formula; case; theory; remark; result
reaction Ru(EtCp)* + O* → Ru* + cyclo[C(CH2CH3)(O)CHCHCHCH]* on Ru(0001); -; RPBE//rev-vdW-DF2; only an estimate, as no saddle converged; activation barrier with respect to the separately adsorbed reactants 2.72 eV
reaction acac* + HI* → Hacac* + I* on Mo(110); Hacac: acetylacetone (enol), acac: acetylacetonate; rev-vdW-DF2; this method missed its lab check; activation barrier with respect to the separately adsorbed reactants 0.07 eV
the reaction CH2CH(CH2)O* + O* → CH2CH(CH)O* + OH* on Ir(111); -; RPBE//rev-vdW-DF2; -; activation barrier with respect to the separately adsorbed reactants 1.36 eV
Me-amd* + CH3OH* → HMe-amd* + CH3O* on the Rh(111) surface; HMe-amd: N,N'-dimethylacetamidine, Me-amd: N,N'-dimethylacetamidinate; r2SCAN+rVV10//rev-vdW-DF2; "the same calculation in rev-vdW-DF2 missed its lab check; the slab's lower magnetic state isn't used"; activation barrier with respect to the separately adsorbed reactants 0.14 eV
elementary step CoCl2* + SiCl3* → CoCl* + SiCl4* on Co/Si-terminated CoSi(100); -; r2SCAN+rVV10//rev-vdW-DF2; "the same calculation in rev-vdW-DF2 missed its lab check; the energy of spin polarization is rev-vdW-DF2's; the slab's lower magnetic state isn't used; the top lies below the separated reactants or products"; activation barrier with respect to the separately adsorbed reactants 1.37 eV
reaction TiI4* + Si* → TiI3* + SiI* on Si-terminated C54-TiSi2(111) precovered with 8.8 Si per nm²; 1.36 nm² cell; optB88-vdW//rev-vdW-DF2; the same calculation in rev-vdW-DF2 missed its lab check on clean surfaces' barriers; "activation barrier with respect to the separately adsorbed reactants 0.39 eV; transition-state energy relative to that on the clean surface, both referenced to the gas phase 0.98 eV"
reaction Mo(N(CH3)2)4* + H* → Mo(N(CH3)2)3* + HN(CH3)2* on Si-terminated tetragonal MoSi2(112); -; RPBE//rev-vdW-DF2; "the path may rise further; only an estimate, as no saddle converged"; activation barrier with respect to the separately adsorbed reactants 1.37 eV
surface step Al(C2H5)3Cl* + RuCl(CO)3* → Al(C2H5)2Cl* + Ru(C2H5)Cl(CO)3* on the aluminum-terminated (100) face of RuAl; -; optB88-vdW//rev-vdW-DF2; "the same calculation in rev-vdW-DF2 missed its lab check; a pose with a barely broken bond is lower; the barrier may be too low, as DFT didn't follow the whole path; the barrier may be far too high, as the path may not begin at the reactant's lowest pose; an earlier saddle may be higher"; activation barrier with respect to the separately adsorbed reactants 2.19 eV
the reaction CH* + O* → OH* + C* on Cu(111); -; optB88-vdW//rev-vdW-DF2; the same calculation in rev-vdW-DF2 missed its lab check; activation barrier with respect to the separately adsorbed reactants 1.75 eV
reaction between adsorbed Rh(CH3CH(CH2)CH3)Cl2 and adsorbed atomic hydrogen giving adsorbed RhCl2 and CH3CH(CH3)CH3 on the (110) surface of RhAl terminated by aluminum and rhodium; -; rev-vdW-DF2; this method missed its lab check; activation barrier with respect to the separately adsorbed reactants 0.77 eV